InGa2AlO6 [R3], -1.5% biaxial strain parallel to (0001) by PBE -> volume 10.2 Å³ per atom